Calculated properties

Formula  Space group  Functional  Volume per atom [Å³/atom]
rhombohedral Ge7STe6  R-3m  PET-OMAD-S (machine-learned potential)  24.6